1. gaseous SiH3(StBu), name: (tert-butanethiolato)silane: ωB97M-V//ωB97X-D3(BJ) (remark: not checked against measurements) vertical ionization energy 8.91 eV, adiabatic ionisation potential (AIP) 8.63 eV
2. clean arsenic-terminated silicon (001) surface, 2×1, reaction Ga (adatom) + As (top layer) → Ga (top layer) + As (adatom) (incorporation of an adatom), A = 2.36 nm² per surface cell: rev-vdW-DF2//r²SCAN+rVV10 (remark: not checked against measurements) incorporation energy ΔE (exothermic negative) 0.13 eV
3. the reaction TaBr5(g) + 9 SiH3Cl(g) → TaSi2(s) + 5/2 SiBr2(g) + 9/2 SiCl2(g) + 27/2 H2(g): r²SCAN+rVV10//rev-vdW-DF2 (remark: this method missed its lab check, putting depositions too far uphill) electronic energy of reaction 9.98 eV, Δ$_{r}$G at 200 °C, p$_{i}$ = 1 bar for every gas 3.01 eV, Δ$_{r}$G at 300 °C, p$_{i}$ = 1 bar for every gas 1.73 eV, Δ$_{r}$G at 400 °C, p$_{i}$ = 1 bar for every gas 0.42 eV
4. low-density amorphous InGaZnO$_{4}$ (4.75 g/cm³), 11 O atoms (those within 4 Å of the defect) at interstitial H (charge -1; as H on metal; nearest metals Ga at 1.6 Å, In at 2.3 Å, Zn at 2.7 Å, Ga at 3.0 Å and Ga at 3.0 Å): r2SCAN (remark: not checked against measurements; a learned potential made the glass; usually not the lowest form at this charge; includes a lasting rearrangement of the glass; without the cell's charged background, about 0.2 eV higher per unit of positive charge) average initial-state O 1s core-level binding energy shift relative to the same atoms in the defect-free structure -0.24 eV
5. 5-layer stack of WSe2 in AbA CaC BcB CaC AbA stacking, atomic planes listed from the bottom, A/B/C for anions and a/b/c for cations: r²SCAN+rVV10 interlayer gap d between layers 1 and 2 from the bottom, measured between facing atomic planes 3.276 angstrom, interlayer gap d between layers 2 and 3 from the bottom, measured between facing atomic planes 3.269 angstrom, interlayer gap d between layers 3 and 4 from the bottom, measured between facing atomic planes 3.269 angstrom, interlayer gap d between layers 4 and 5 from the bottom, measured between facing atomic planes 3.276 angstrom
6. OsO$_{2}$F → OsOF + O (gas phase): PBE0-D3(BJ)//ωB97X-D3(BJ) (remark: not checked against measurements) BDE(0 K) 6.06 eV
7. initially bare α-Al$_{2}$O$_{3}$(0001) slab carrying 10.2 adsorbed HF per nm², surface area of 1.37 nm² per cell: r²SCAN+rVV10 (remark: a rebuilt layer, which a real surface needn't reach) average Bader charge, before surface modification, on surface O atoms that receive 1 added H -1.71 e, average Bader charge on surface O atoms with 1 added H, after surface modification -1.51 e, ⟨d(O–Al)⟩ of the intact back bonds before modification for surface O bonded to 1 of the added H atoms 1.812 angstrom, mean interatomic distance along intact O–Al back bonds in the modified surface, for surface O binding 1 added H 1.924 angstrom
8. an O vacancy near the interface of SiO2 on Si0.75Ge0.25(001) strained to Si, 2.7 Å into the amorphous SiO2 from interface 1, at a site bonded to 2 Si, Fermi level at the VBM of Si0.75Ge0.25, against O2 molecules: HSE06 (remark: one site in one model; not converged with the cell's size; not checked against measurements) ΔE$_{f}$, charge state +2 9.01 eV
9. missing O atom with H added, near the boundary of amorphous SiO$_{2}$ on amorphous InGaZnO$_{4}$, 2.2 Å into the a-InGaZnO$_{4}$ from interface 1: r2SCAN (remark: one site in one model; a lower structure may be missing; the passivant doesn't stay bonded at the defect; includes a wider rearrangement of the stack; its depth differs with its charge; not checked against measurements) binding energy of H relative to interstitial H at 6.0 Å into the amorphous InGaZnO$_{4}$, positive for bound, E$_{F}$ at the a-InGaZnO$_{4}$ VBM 0.24 eV, binding energy relative to interstitial H 6.0 Å into amorphous InGaZnO$_{4}$, bound positive, midgap Fermi level of amorphous InGaZnO$_{4}$ 0.24 eV, hydrogen binding energy with respect to interstitial H 6.0 Å into amorphous InGaZnO$_{4}$ (positive = bound), Fermi level at the conduction-band minimum of amorphous InGaZnO$_{4}$ 0.24 eV
10. aqueous equilibrium [In(H2O)6]³⁺ + CN⁻ ⇌ [In(CN)(H2O)6]²⁺, ligand, in any protonation state: cyanide: PBE0-D3(BJ)/SMD//B3LYP-D4 with no outer waters (remark: the same calculation in ωB97M-V/SMD missed its lab check; the method's mean absolute error on like measurements is 8.8 log units) log₁₀ K$_{bind}$ (25 °C) 13.0
11. LaF$_{3}$(0001) facet, reaction La* + 3 F* + TMEDA(g) → La vacancy + LaF3(TMEDA)(g) (TMEDA = tetramethylethylenediamine) at a top La atom (originally bonded to 9 F), surface area of 1.33 nm² per cell: ωB97M-V//r²SCAN+rVV10 (remark: not checked against measurements) overall reaction energy per atom removed 4.64 eV
12. oxidation of the Ge–Si bond in Ge(SiH$_{3}$)(OH)$_{2}$-SiH$_{3}$ (a cluster model of SiGe) by aqueous H$_{2}$O$_{2}$ in the presence of F⁻, multi-step oxidation pathway, 3 extra explicit waters, 1 mol L⁻¹ pre-associated etchant: ωB97M-V/SMD//B3LYP-D4 (remark: this method missed its lab check; ωB97M-V's barriers for Ge and SiGe are far above those from measured etch rates) electronic part (gas phase) of the Gibbs activation barrier at 25 °C 51.5 kJ mol⁻¹, implicit-solvent correction to the activation free energy at 25 °C 20.7 kJ mol⁻¹, zero-point correction to the Gibbs free energy barrier at 25 °C -5.9 kJ mol⁻¹, thermal contribution to the activation enthalpy (excluding zero-point energy) at 25 °C -0.8 kJ mol⁻¹, entropy term (-TΔS) of the free energy barrier at 25 °C 3.8 kJ mol⁻¹